First-principles data

With vdW-DF-cx, we obtain for Pb3TeO6 (C2/m) a net spin moment of 0.00 μB per atom. With DFT (r2SCAN), we obtain for the (21-30) surface plane of GdPd2Al3 (No. 191) a surface energy σ of 1.56 J/m2.